compound & case & functional & remark & result \\
\hline
gas-phase formation of Ga(CH$_{3}$S)F$_{2}$ and HF from GaF$_{3}$ and CH$_{3}$SH by protonolysis & - & r2SCAN-D4//ωB97X-D3(BJ) & - & enthalpy of reaction at 298 K -17.4 kJ mol⁻¹ \\
gas-phase addition MoO2(acac)2 + Si2H6 → Mo(SiH3O)2(acac)2 & acac: acetylacetonate & ωB97M-V//ωB97X-D3(BJ) & not checked against measurements & enthalpy of reaction at 298 K -262.7 kJ mol⁻¹; reaction Gibbs energy Δ$_{r}$G at 100 °C and 1 bar -206.6 kJ mol⁻¹; reaction Gibbs energy Δ$_{r}$G at 200 °C and 1 bar -189.9 kJ mol⁻¹; reaction Gibbs energy Δ$_{r}$G at 300 °C and 1 bar -173.1 kJ mol⁻¹; reaction Gibbs energy Δ$_{r}$G at 400 °C and 1 bar -156.2 kJ mol⁻¹ \\
gas-phase ligand exchange Ti(N(CH3)2)2Cl2 + Si2H6 → TiH(N(CH3)2)Cl2 + CH3N(CH3)SiH2SiH3 & - & CCSD(T)//ωB97X-D3(BJ) & not checked against measurements & enthalpy of reaction at 298 K 96.5 kJ mol⁻¹ \\
gas-phase formation of Sn(CH$_{3}$)$_{2}$(OH)$_{2}$ and CH$_{4}$ from Sn(CH$_{3}$)$_{3}$(OH) and H$_{2}$O by protonolysis & - & CCSD(T)//ωB97X-D3(BJ) & - & enthalpy of reaction at 298 K -54.3 kJ mol⁻¹ \\
ligand redistribution SnH$_{3}$Cl(g) + AlH$_{3}$(g) → SnH$_{4}$(g) + AlH$_{2}$Cl(g) & - & PBE0-D3(BJ)//ωB97X-D3(BJ) & not checked against measurements & enthalpy of reaction at 298 K -79.4 kJ mol⁻¹ \\
gas-phase formation of SiHCl$_{2}$N(CH$_{3}$)$_{2}$ and H$_{2}$ from SiH$_{2}$ClN(CH$_{3}$)$_{2}$ and HCl by protonolysis & - & PBE0-D3(BJ)//ωB97X-D3(BJ) & - & enthalpy of reaction at 298 K -86.6 kJ mol⁻¹ \\
gas-phase formation of In(CH$_{3}$O)$_{2}$(CH$_{3}$) and CH$_{4}$ from In(CH$_{3}$O)(CH$_{3}$)$_{2}$ and CH$_{3}$OH by protonolysis & - & ωB97M-V//ωB97X-D3(BJ) & - & enthalpy of reaction at 298 K -45.2 kJ mol⁻¹; reaction Gibbs energy Δ$_{r}$G at 100 °C and 1 bar -34.1 kJ mol⁻¹; reaction Gibbs energy Δ$_{r}$G at 200 °C and 1 bar -30.7 kJ mol⁻¹; reaction Gibbs energy Δ$_{r}$G at 300 °C and 1 bar -27.3 kJ mol⁻¹; reaction Gibbs energy Δ$_{r}$G at 400 °C and 1 bar -23.7 kJ mol⁻¹ \\
gas-phase formation of SiCl$_{3}$OC(CH$_{3}$)(O) and H$_{2}$ from SiHCl$_{3}$ and CH$_{3}$C(O)OH by protonolysis & - & CCSD(T)//ωB97X-D3(BJ) & - & enthalpy of reaction at 298 K -79.4 kJ mol⁻¹ \\
the gas-phase ligand exchange SnCl4 + GeH4 → SnHCl3 + GeH3Cl & - & CCSD(T)//ωB97X-D3(BJ) & not checked against measurements & enthalpy of reaction at 298 K 8.1 kJ mol⁻¹ \\
BBr$_{3}$ + SiHCl$_{3}$ → BBr$_{2}$SiCl$_{3}$ + HBr (silylation, gas phase) & - & ωB97M-V//ωB97X-D3(BJ) & not checked against measurements & enthalpy of reaction at 298 K 74.3 kJ mol⁻¹; reaction Gibbs energy Δ$_{r}$G at 100 °C and 1 bar 77.7 kJ mol⁻¹; reaction Gibbs energy Δ$_{r}$G at 200 °C and 1 bar 79.5 kJ mol⁻¹; reaction Gibbs energy Δ$_{r}$G at 300 °C and 1 bar 81.3 kJ mol⁻¹; reaction Gibbs energy Δ$_{r}$G at 400 °C and 1 bar 83.2 kJ mol⁻¹ \\
gas-phase formation of Rh(CH$_{3}$O)F$_{5}$ and HF from RhF$_{6}$ and CH$_{3}$OH by protonolysis & - & r2SCAN-D4//ωB97X-D3(BJ) & the same calculation in ωB97M-V missed its lab check on transition metals' reaction enthalpies; spin-contaminated; a ground state's spin is unsure & enthalpy of reaction at 298 K -63.8 kJ mol⁻¹ \\
gas-phase reaction Ru(C2H5)Cp(CO)2 + Si(O)(OSiH3)2 → Ru(OSi(OSiH3)2(CH2CH3))Cp(CO)2 & second reactant: a molecular model of a silanone, which is an Si=O; surface modeled: silica & PW6B95-D3(BJ)//ωB97X-D3(BJ) & not checked against measurements & enthalpy of reaction at 298 K -212.8 kJ mol⁻¹ \\
Cu(acac) + Si$_{2}$H$_{6}$ → Cu(SiH$_{3}$)$_{2}$(acac) (oxidative addition, gas phase) & acac: acetylacetonate & r2SCAN-D4//ωB97X-D3(BJ) & the same calculation in ωB97M-V missed its lab check on transition metals' reaction enthalpies; the bond is only partly broken in the product & enthalpy of reaction at 298 K -127.8 kJ mol⁻¹ \\
gas-phase oxidative addition Rh(EtCp)(CO) + H2S → RhH(EtCp)(SH)(CO) & - & ωB97M-V//ωB97X-D3(BJ) & this method missed its lab check on transition metals' reaction enthalpies & enthalpy of reaction at 298 K -151.1 kJ mol⁻¹; reaction Gibbs energy Δ$_{r}$G at 100 °C and 1 bar -90.1 kJ mol⁻¹; reaction Gibbs energy Δ$_{r}$G at 200 °C and 1 bar -73.5 kJ mol⁻¹; reaction Gibbs energy Δ$_{r}$G at 300 °C and 1 bar -57.1 kJ mol⁻¹; reaction Gibbs energy Δ$_{r}$G at 400 °C and 1 bar -40.8 kJ mol⁻¹ \\
the gas-phase protolysis Sc(N(CH3)2)3 + HI → Sc(N(CH3)2)2I + HN(CH3)2 & - & PW6B95-D3(BJ)//ωB97X-D3(BJ) & the same calculation in ωB97M-V missed its lab check on transition metals' reaction enthalpies & enthalpy of reaction at 298 K -125.0 kJ mol⁻¹ \\
the gas-phase protolysis Si(CH3)(N(CH3)2)(NH2)2 + NH3 → Si(N(CH3)2)(NH2)3 + CH4 & - & r2SCAN-D4//ωB97X-D3(BJ) & - & enthalpy of reaction at 298 K -71.7 kJ mol⁻¹ \\
gas-phase silylation Co(acac)2 + SiH$_{2}$Cl$_{2}$ → Co(SiHCl$_{2}$)(acac) + Hacac & Hacac: acetylacetone (enol), acac: acetylacetonate & ωB97M-V//ωB97X-D3(BJ) & not checked against measurements & enthalpy of reaction at 298 K 164.7 kJ mol⁻¹; reaction Gibbs energy Δ$_{r}$G at 100 °C and 1 bar 149.2 kJ mol⁻¹; reaction Gibbs energy Δ$_{r}$G at 200 °C and 1 bar 145.4 kJ mol⁻¹; reaction Gibbs energy Δ$_{r}$G at 300 °C and 1 bar 141.7 kJ mol⁻¹; reaction Gibbs energy Δ$_{r}$G at 400 °C and 1 bar 138.1 kJ mol⁻¹ \\
ligand redistribution Sc(C$_{2}$H$_{5}$)Cl$_{2}$(g) + Zn(C$_{2}$H$_{5}$)$_{2}$(g) → Sc(C$_{2}$H$_{5}$)$_{2}$Cl(g) + Zn(C$_{2}$H$_{5}$)Cl(g) & - & r2SCAN-D4//ωB97X-D3(BJ) & not checked against measurements & enthalpy of reaction at 298 K 61.0 kJ mol⁻¹ \\
gas-phase formation of Mo(NH$_{2}$)$_{4}$Cl and HCl from Mo(NH$_{2}$)$_{3}$Cl$_{2}$ and NH$_{3}$ by protonolysis & - & r2SCAN-D4//ωB97X-D3(BJ) & the same calculation in ωB97M-V missed its lab check on transition metals' reaction enthalpies & enthalpy of reaction at 298 K 78.8 kJ mol⁻¹ \\
ligand redistribution NiCl$_{2}$(g) + Ga(CH$_{3}$)$_{3}$(g) → Ni(CH$_{3}$)Cl(g) + Ga(CH$_{3}$)$_{2}$Cl(g) & - & ωB97M-V//ωB97X-D3(BJ) & not checked against measurements & enthalpy of reaction at 298 K 7.2 kJ mol⁻¹; reaction Gibbs energy Δ$_{r}$G at 100 °C and 1 bar -2.5 kJ mol⁻¹; reaction Gibbs energy Δ$_{r}$G at 200 °C and 1 bar -5.5 kJ mol⁻¹; reaction Gibbs energy Δ$_{r}$G at 300 °C and 1 bar -8.5 kJ mol⁻¹; reaction Gibbs energy Δ$_{r}$G at 400 °C and 1 bar -11.4 kJ mol⁻¹ \\
the gas-phase ligand exchange Ti(CH3)Cl3 + SiH(CH3)3 → TiHCl3 + Si(CH3)4 & - & ωB97M-V//ωB97X-D3(BJ) & not checked against measurements & enthalpy of reaction at 298 K 10.7 kJ mol⁻¹; reaction Gibbs energy Δ$_{r}$G at 100 °C and 1 bar 15.9 kJ mol⁻¹; reaction Gibbs energy Δ$_{r}$G at 200 °C and 1 bar 17.3 kJ mol⁻¹; reaction Gibbs energy Δ$_{r}$G at 300 °C and 1 bar 18.7 kJ mol⁻¹; reaction Gibbs energy Δ$_{r}$G at 400 °C and 1 bar 20.1 kJ mol⁻¹ \\
ligand redistribution MoBr$_{4}$(g) + Al(CH$_{3}$)$_{3}$(g) → Mo(CH$_{3}$)Br$_{3}$(g) + Al(CH$_{3}$)$_{2}$Br(g) & - & CCSD(T)//ωB97X-D3(BJ) & not checked against measurements & enthalpy of reaction at 298 K -50.3 kJ mol⁻¹ \\
the gas-phase protolysis Rh(OH)Cl2 + H2O → Rh(OH)2Cl + HCl & - & PBE0-D3(BJ)//ωB97X-D3(BJ) & the same calculation in ωB97M-V missed its lab check on transition metals' reaction enthalpies; a ground state's spin is unsure & enthalpy of reaction at 298 K 47.6 kJ mol⁻¹ \\
the gas-phase protolysis In(CH3)3 + CH3CH(CH3)OH → In(CH3CH(CH3)O)(CH3)2 + CH4 & - & r2SCAN-D4//ωB97X-D3(BJ) & - & enthalpy of reaction at 298 K -80.4 kJ mol⁻¹ \\
the gas-phase protolysis Ti(N(CH3)2)2Cl2 + HCOOH → Ti(N(CH3)2)(HCOO)Cl2 + HN(CH3)2 & - & ωB97M-V//ωB97X-D3(BJ) & this method missed its lab check on transition metals' reaction enthalpies & enthalpy of reaction at 298 K -38.9 kJ mol⁻¹; reaction Gibbs energy Δ$_{r}$G at 100 °C and 1 bar -35.6 kJ mol⁻¹; reaction Gibbs energy Δ$_{r}$G at 200 °C and 1 bar -34.9 kJ mol⁻¹; reaction Gibbs energy Δ$_{r}$G at 300 °C and 1 bar -34.3 kJ mol⁻¹; reaction Gibbs energy Δ$_{r}$G at 400 °C and 1 bar -33.7 kJ mol⁻¹ \\
gas-phase reaction of Sb(N(CH$_{3}$)$_{2}$)3 with atomic chlorine to form Sb(CH$_{3}$NCH$_{2}$)(N(CH$_{3}$)$_{2}$)2 and HCl & - & PW6B95-D3(BJ)//ωB97X-D3(BJ) & - & enthalpy of reaction at 298 K -60.2 kJ mol⁻¹ \\
gas-phase formation of Ti(OH)$_{4}$ and HI from Ti(OH)$_{3}$I and H$_{2}$O by protonolysis & - & CCSD(T)//ωB97X-D3(BJ) & the same calculation in ωB97M-V missed its lab check on transition metals' reaction enthalpies & enthalpy of reaction at 298 K 25.9 kJ mol⁻¹ \\
the gas-phase protolysis Ti(NH2)2F2 + NH3 → Ti(NH2)3F + HF & - & r2SCAN-D4//ωB97X-D3(BJ) & the same calculation in ωB97M-V missed its lab check on transition metals' reaction enthalpies & enthalpy of reaction at 298 K 111.2 kJ mol⁻¹ \\
gas-phase formation of SiF$_{2}$I$_{2}$ and HF from SiF$_{3}$I and HI by protonolysis & - & PW6B95-D3(BJ)//ωB97X-D3(BJ) & - & enthalpy of reaction at 298 K 72.6 kJ mol⁻¹ \\
gas-phase insertion pathway from Pt(CH$_{3}$)$_{2}$(CO)$_{2}$ + SiCl$_{2}$ to Pt(SiCl$_{2}$CH$_{3}$)(CH$_{3}$)(CO)$_{2}$ & - & ωB97M-V//ωB97X-D3(BJ) & this method missed its lab check on transition metals' reaction enthalpies & enthalpy of reaction at 298 K -246.5 kJ mol⁻¹; reaction Gibbs energy Δ$_{r}$G at 100 °C and 1 bar -180.0 kJ mol⁻¹; reaction Gibbs energy Δ$_{r}$G at 200 °C and 1 bar -161.9 kJ mol⁻¹; reaction Gibbs energy Δ$_{r}$G at 300 °C and 1 bar -144.0 kJ mol⁻¹; reaction Gibbs energy Δ$_{r}$G at 400 °C and 1 bar -126.2 kJ mol⁻¹ \\
gas-phase formation of Zr(NH$_{2}$)$_{4}$ and HCl from Zr(NH$_{2}$)$_{3}$Cl and NH$_{3}$ by protonolysis & - & PW6B95-D3(BJ)//ωB97X-D3(BJ) & the same calculation in ωB97M-V missed its lab check on transition metals' reaction enthalpies & enthalpy of reaction at 298 K 116.2 kJ mol⁻¹ \\
formation of Al(CH$_{3}$CH)(C$_{2}$H$_{5}$)$_{2}$ and HCl from Al(C$_{2}$H$_{5}$)$_{3}$ and a free Cl atom via gas-phase abstraction & - & PW6B95-D3(BJ)//ωB97X-D3(BJ) & - & enthalpy of reaction at 298 K -47.3 kJ mol⁻¹ \\